InGaZnO4 with an amorphous structure, Ga atom (bonded to 5 O; 3.38 Å from the defect) at an O vacancy (charge +2; the missing O was bonded to 2 Ga and 1 Zn; nearest metals Ga at 2.3 Å, Zn at 2.6 Å, Ga at 3.0 Å, Ga at 3.4 Å and Zn at 3.4 Å) by r²SCAN (remark: not checked against measurements; a learned potential made the glass; without the cell's charged background, about 0.2 eV higher per unit of positive charge; with the core hole its sign may differ) -> initial-state Ga 1s binding-energy shift (relative to its element's mean in the defect-free film) 0.20 eV, initial-state Ga 1s binding-energy shift (relative to the same atom without the defect) 0.06 eV